DFT results

[CCSD(T)//ωB97X-D3(BJ)] electron-impact fragmentation of CHI gas into the cation CI⁺ and the atomic anion H⁻ (remark: not checked against measurements; a ground state's spin is unsure; spin-contaminated): thermochemical threshold energy at 0 K = 11.07 eV
[r2SCAN + transition-state theory with r2SCAN vibrations] adsorbed Si atom on Si/Zr-terminated ZrSi(001) (CrB structure), without surface reconstruction (remark: this method missed its lab check on pure metals' adatoms; this ideal face wouldn't be stable in equilibrium): log10 of the defect's own diffusion coefficient in cm²/s at 300 °C (along [100]) = -12.2
[r2SCAN+rVV10] Al-doped tetragonal (P42/nmc) HfO2 with Al on 12.5% of cation sites and compensating vacancies on 3.12% of O sites, coherent with the (001) plane of the polar phase at 0% biaxial strain, in its own most stable orientation, one SQS supercell (Hf28Al4O62) (remark: the tetragonal cell is distorted, and is tetragonal only on average): effective coordination number of Al = 4.3, mean bond length of Al = 1.813 Å, effective coordination number of Hf = 6.5, mean bond length of Hf = 2.120 Å, effective coordination number of O = 3.1, mean bond length of O = 2.070 Å
[PBE0-D3(BJ)//ωB97X-D3(BJ)] the gas-phase dissociation SnHMe2 → SnHMe + CH3 (remark: not checked against measurements): bond dissociation energy at 0 K = 1.74 eV
[HSE06-D3(BJ)//r2SCAN+rVV10] fluorinated hexagonal wurtzite (P6_3mc) ZnO(10-10) with 11.9 F/nm², reaction Zn* + 2 F* + 2 CH3OH(g) → Zn vacancy + Zn(OCH3)2(g) + 2 HF(g) at a top Zn atom (originally bonded to 4 F and 1 O), simulation cell with a 1.34 nm² cross-section parallel to the surface (remark: r2SCAN+rVV10 missed its lab check on which materials etch; the surface is metastable, as it has a lower form): overall reaction energy per atom removed = 3.36 eV
[detailed balance with unit sticking on rev-vdW-DF2] AlH(CH3)Br adspecies on the Al termination of Al3Ti(110) (remark: this method missed its lab check on binding energies): log10 of the desorption rate constant in s⁻¹ (200 °C) = -1.5, log10 of the desorption rate constant in s⁻¹ (300 °C) = 1.8, log10 of the desorption rate constant in s⁻¹ (400 °C) = 4.0
[r2SCAN+rVV10 on r2SCAN geometries] interstitial metal atom, K, in organosilicate low-k dielectric (SiCOH) with [CH3]/[Si] = 2/3, +1 charge state, Fermi level at the middle of the gap, averaged over supercells using the most stable site in each (remark: not checked against measurements; the glass is a bond-switching model): solution energy (against bulk K) = -2.19 eV, solution energy (against a free K atom) = -3.11 eV
[PBE0-D3(BJ)//ωB97X-D3(BJ)] gas-phase dissociative ionization e⁻ + CH2=CF → CF⁺ + CH2 + 2 e⁻, parent molecule: 1-fluorovinyl radical (remark: not checked against measurements): thermochemical threshold energy at 0 K = 14.85 eV
[PBE0-D3(BJ)/SMD//B3LYP-D4 with no outer waters] the aqueous equilibrium [Si(OH)4] + C6H6O3 ⇌ [Si(C6H5O3)(OH)3] + H2O, ligand, in any protonation state: maltolate (remark: not checked against measurements, and ωB97M-V/SMD's mean absolute error on binding constants is 8.1 log units): log10 of the equilibrium constant at 25 °C = -2.3
[DFT (r2SCAN)] amorphous InGaZnO4, In atom (neighbours O at 2.07, 2.23, 2.23, 2.23 and 2.25 Å; H at 1.87 Å; nearest metal Ga at 3.02 Å; 1.87 Å from the defect) at interstitial H (charge -1; as H on metal; nearest metals Ga at 1.9 Å, In at 1.9 Å, Ga at 3.2 Å, Ga at 3.2 Å and Ga at 3.4 Å) (remark: not checked against measurements; a learned potential made the glass; usually not the lowest form at this charge; includes a lasting rearrangement of the glass; without the cell's charged background, about 0.2 eV higher per unit of positive charge; with the core hole its sign may differ): initial-state In 1s binding-energy shift (relative to its element's mean in the defect-free film) = 0.03 eV, initial-state In 1s binding-energy shift (relative to the same atom without the defect) = -0.29 eV
[PBEsol on rescaled r2SCAN geometries] RuAl [Pm-3m], isolated 2.95 nm thick (110) slab, 14 atomic layers thick, top surface covered by an ordered hydrogen overlayer at 7.9 atoms nm⁻² (remark: not checked against measurements): adsorption energy per H atom (against ½ H2, negative if bound, without zero-point energy) = -0.92 eV
[DFT (r2SCAN)] amorphous multicomponent oxide with In, Ga and Zn cations in a mole ratio of 1:1:4, O atom (bonded to 1 In and 3 Zn; 2.82 Å from the defect) at an O vacancy holding one H (charge -1; as H on metal; the missing O was bonded to 1 In and 3 Zn; nearest metals Ga at 1.5 Å, In at 1.8 Å, Zn at 2.5 Å, Zn at 2.6 Å and Zn at 3.3 Å) (remark: not checked against measurements; a learned potential made the glass; metals trap two of the electrons, and in HSE06 such forms are almost never as stable as charge +1; without the cell's charged background, about 0.2 eV higher per unit of positive charge; with the core hole its sign may differ): initial-state O 1s binding-energy shift (relative to its element's mean in the defect-free film) = 0.18 eV, initial-state O 1s binding-energy shift (relative to the same atom without the defect) = -0.05 eV
[r2SCAN on r2SCAN+rVV10 geometries] clean GaN(10-10) surface, surface Ga atom (bonded to 3 N, and to C of the adsorbate; 0.2 Å above the adsorbate-free surface's top heavy atom) beside reacted InMe3 (split into CH3In (on Ga and N), CH3 (on N) and CH3 (on Ga)), adsorption density 1.01 nm⁻² (remark: other products may be lower): Bader charge of Ga (ground state) = 1.51 e, Bader charge of Ga (with the core hole, counting its charge) = 1.81 e
[DFT (r2SCAN)] amorphous In-Ga-Zn oxide (In:Ga:Zn = 2:1:3), O atom (bonded to 3 Zn; 3.28 Å from the defect) at an O vacancy holding two H (charge 0; as two H on metals; the missing O was bonded to 1 In, 1 Ga and 2 Zn; nearest metals Ga at 1.9 Å, Zn at 2.1 Å, Zn at 2.1 Å, In at 2.4 Å and Zn at 3.3 Å) (remark: such values missed their lab check; a learned potential made the glass): quadrupole coupling C_Q of ¹⁷O = -2.00 MHz, field-gradient asymmetry η = 0.67
[DFT (r2SCAN)] amorphous In-Ga-Zn oxide (In:Ga:Zn = 3:1:2), O atom (bonded to 2 In and 1 Zn; to 2 In and 2 Zn without the defect; 2.75 Å from the defect) at interstitial H (charge +1; as a hydroxyl; nearest metals Zn at 2.3 Å, Zn at 2.4 Å, In at 2.6 Å, In at 2.6 Å and In at 2.8 Å) (remark: not checked against measurements; a learned potential made the glass; without the cell's charged background, about 0.2 eV higher per unit of positive charge; with the core hole its sign may differ): initial-state O 1s binding-energy shift (relative to its element's mean in the defect-free film) = -0.17 eV, initial-state O 1s binding-energy shift (relative to the same atom without the defect) = -0.75 eV
[rev-vdW-DF2] Al-substituted Ti5Si3(0001) (one Si replaced in the terminating Si/Ti plane) (remark: this method missed its lab check on pure metals): substitution energy (Al taken from solid Al, Si returned to solid Si) = 1.27 eV, segregation energy (from the like site 5.1 Å deep, negative if this site is favored) = -0.09 eV
[hybrid DFT (HSE06)] diamond cubic Si, zinc–zinc defect pair (ZnSi–ZnSi), charge +1, spin 1/2, about C2h symmetry, nucleus: Si with 3 Si at 2.33 to 2.36 Å and 1 Zn at 2.41 Å, 4.05 Å from the atom with the most spin, mean of 4 alike (remark: probably depends on the cell's size; sensitive to the k-mesh): net spin on the atom (in its Voronoi cell) = 0.037 electrons, net s spin on the atom (in its PAW sphere) = 0.001 electrons, net p spin on the atom (in its PAW sphere) = 0.016 electrons, net d spin on the atom (in its PAW sphere) = 0.001 electrons
[DD-PBE0 on HSE06 geometries] zinc-blende GaAs [F-43m], vacancy of Ga next to interstitial H, charge 0, spin 1, about Cs symmetry, nucleus: As with 4 Ga at 2.45 to 2.47 Å, 4.06 Å from the atom with the most spin, mean of 2 alike (remark: the ground state is unsure): quadrupole coupling eQVzz/h of ⁷⁵As = 12.7 MHz, net spin on the atom (in its Voronoi cell) = 0.048 electrons
[HSE06 (partly with r2SCAN force constants) + T-matrix and Boltzmann transport] wurtzite AlN [P6_3mc], aluminum-site tantalum (TaAl), charge state 0, 2 unpaired spins, defect concentration 1e20 cm⁻³, isotropic average (remark: the same calculation in r2SCAN missed its lab check; leaves out scattering by the defect's spin or reorientation): lattice thermal conductivity at 300 K (free paths limited by boundaries to 20 nm) = 27.8 W/(m K), lattice thermal conductivity at 300 K (free paths limited by boundaries to 100 nm) = 53.7 W/(m K), lattice thermal conductivity at 300 K (free paths limited by boundaries to 1000 nm) = 75.4 W/(m K)
[PBEsol on HSE06 geometries] amorphous Al2O3/amorphous SiO2 heterostructure, interstitial H (charge -1; 1.5 Å into the amorphous Al2O3 from the interface; nearest its centre are H at 0.0 Å, Al at 1.7 Å and Al at 1.9 Å) in a stack (remark: atoms' shifts narrowly missed their lab check; one small model of the interface): initial-state O 1s binding-energy shift caused by the defect (one atom 2.7 Å from the defect's centre, the 3rd highest in value of 3 sorts there) = -0.79 eV, initial-state O 1s binding-energy shift caused by the defect (one atom 2.7 Å from the defect's centre, the 2nd highest in value of 3 sorts there) = -0.57 eV, initial-state O 1s binding-energy shift caused by the defect (one atom 2.7 Å from the defect's centre, the highest in value of 3 sorts there) = -0.35 eV, initial-state Al 2p binding-energy shift caused by the defect (one atom 2.7 Å from the defect's centre) = -0.60 eV, initial-state O 1s binding-energy shift caused by the defect (one atom 2.8 Å from the defect's centre) = -0.52 eV, initial-state Al 2p binding-energy shift caused by the defect (one atom 3.0 Å from the defect's centre) = -0.19 eV
[ωB97X-D3(BJ)] gas-phase reaction WF6 + cyclo[OSiH2OSiH2OSiH2OSiH2] → W(OSiH2OSiH2OSiH2OSiH2F)F5, second reactant: a molecular model of a siloxane ring of four Si; surface modeled: silica: activation entropy at 298 K and 1 bar (from separated reactants, singlet path) = -192.5 J/(mol K), zero-point contribution to the activation enthalpy (from separated reactants, singlet path) = 7.2 kJ/mol
[LAK on r2SCAN geometries] amorphous multicomponent oxide with In, Ga and Zn cations in a mole ratio of 4:2:3, Zn atom (bonded to 4 O; to 5 O without the defect; 3.41 Å from the defect) at an O vacancy (charge +2; the missing O was bonded to 2 In and 1 Zn; nearest metals Zn at 2.0 Å, In at 2.4 Å, In at 2.6 Å, In at 3.1 Å and Zn at 3.1 Å) (remark: such values missed their lab check; a learned potential made the glass): quadrupole coupling C_Q of ⁶⁷Zn = 19.4 MHz
[PBE0-D3(BJ)//ωB97X-D3(BJ)] gas-phase dissociative electron attachment e⁻ + MoPhF5 → MoF5⁻ + Ph (remark: not checked against measurements): thermochemical threshold energy at 0 K = -1.77 eV
[scalar-relativistic ωB97M-V] an isolated pair of neutral Tc and Lu atoms, lowest electronic state found, relative to the separate atoms (remark: not checked against measurements): interaction energy (0.35 Å apart) = 10210.9 eV, interaction energy (0.4 Å apart) = 6984.2 eV, interaction energy (0.45 Å apart) = 4889.2 eV, interaction energy (0.5 Å apart) = 3431.3 eV, interaction energy (0.6 Å apart) = 1790.9 eV, interaction energy (0.7 Å apart) = 1010.3 eV
[DFT (r2SCAN)] amorphous indium zinc oxide with an atomic In:Zn ratio of 1:3, In atom (bonded to 5 O and 1 H; to 5 O without the defect; 2.20 Å from the defect) at interstitial H (charge -1; as H on metal; nearest metals Zn at 1.6 Å, Zn at 1.8 Å, In at 2.2 Å, Zn at 2.6 Å and Zn at 3.4 Å) (remark: not checked against measurements; a learned potential made the glass; usually not the lowest form at this charge; includes a lasting rearrangement of the glass; without the cell's charged background, about 0.2 eV higher per unit of positive charge; with the core hole its sign may differ): initial-state In 1s binding-energy shift (relative to its element's mean in the defect-free film) = -0.03 eV, initial-state In 1s binding-energy shift (relative to the same atom without the defect) = 0.00 eV
[DFT (r2SCAN)] amorphous multicomponent oxide with In, Ga and Zn cations in a mole ratio of 1:3:6, O atom (neighbours Ga at 1.88 Å (which has 4 O), Ga at 1.91 Å (4 O), Zn at 1.97 Å (3 O); 5.93 Å from the defect) at an O vacancy holding one H (charge 0; as H on metal; the missing O was bonded to 2 Ga and 2 Zn; nearest metals Zn at 1.8 Å, Zn at 2.2 Å, Ga at 2.7 Å, Ga at 3.1 Å and Ga at 3.4 Å) (remark: not checked against measurements; a learned potential made the glass; this form is never the stable one in HSE06): isotropic ¹⁷O hyperfine coupling = -93.0 MHz, principal ¹⁷O hyperfine value (smallest in size) = -83.0 MHz, principal ¹⁷O hyperfine value (middle in size) = -83.0 MHz, principal ¹⁷O hyperfine value (largest in size) = -114 MHz
[a collision-limit estimate on CCSD(T)//PBE0-D3(BJ) with Lindemann falloff] gas-phase reaction Ru(PhEt)(chd) → Ru(PhEt) + chd, PhEt: ethylbenzene, chd: 1,3-cyclohexadiene (remark: not checked against measurements; the products need a change of spin): log10 of an upper bound on the rate constant in s⁻¹ (300 °C, in 100 Pa of N2) = -13.5
[rev-vdW-DF2//r2SCAN+rVV10] amorphous WO3 with 4.1 OH per nm² (a model of tungsten's native oxide), reaction Ru(cymene)(chd) → Ru(cymene)* + chd (Ru(cymene)(chd) = (1,3-cyclohexadiene)(p-cymene)ruthenium), 1.46 nm² cell (remark: not checked against measurements; one patch of a glass that a learned potential made): reaction energy (from the separated reactants to the separated products) = 0.39 eV
[transition-state theory on ωB97M-V//r2SCAN+rVV10] amorphous HfO2 with 6.7 OH/nm², reaction O-H* + HfCp2Cl2 → O-Hf(C5H5)2Cl* + HCl (HfCp2Cl2 = dichlorobis(cyclopentadienyl)hafnium) at a full inhibitor layer of bis(dimethylamino)dimethylsilane (bound by SiMe2(NMe2)2 + H* → SiC4H12N* + C2H7N; 1.7 per nm²), less one molecule per cell,, at a gas pressure of 10 Pa, in a 1.19 nm² simulation cell (remark: not checked against measurements; from a constrained structure, not a true saddle; one patch of a glass that a learned potential made; with estimated vibrations): Arrhenius activation energy of the reaction from the adsorbed state (250 °C) = 1.50 eV, log10 of the rate constant of the reaction from the adsorbed state in s⁻¹ (250 °C) = -1.1, log10 of the reaction probability per collision (250 °C) = -5.7
[DFT (r2SCAN)] Si3N4 [P63/m], β-Si3N4-type structure, in tension along [2-1-10], other stresses relaxed: transverse strain (perpendicular to the load and to [0001], at 23.8% tensile strain) = -8.3 %, transverse strain (perpendicular to the load and to [0001], at 25% tensile strain) = -8.6 %
[PBE0-D3(BJ)] gas-phase reaction SnCl3(OEt) → SnCl3 + OEt: Sn-O distance to the leaving ligand in the reactant = 1.933 Å, total Wiberg-Mayer bond order to the leaving ligand = 0.76, relaxed force constant of the bond that breaks = 348 N/m, Bader charge on the leaving ligand in the reactant = -0.56 e, electronic dissociation energy to unrelaxed fragments = 304 kJ/mol
[binary-encounter-Bethe (BEB) theory on Hartree-Fock orbitals with an ωB97M-V threshold] gaseous Si(SiH3)3, name: tris(silyl)silicon (remark: not checked against measurements): total electron-impact ionization cross section at 50 eV = 16.8 Å², total electron-impact ionization cross section at 70 eV = 16.7 Å², total electron-impact ionization cross section at 100 eV = 15.3 Å², total electron-impact ionization cross section at 200 eV = 11.1 Å², total electron-impact ionization cross section at 500 eV = 6.09 Å², total electron-impact ionization cross section at 1000 eV = 3.59 Å²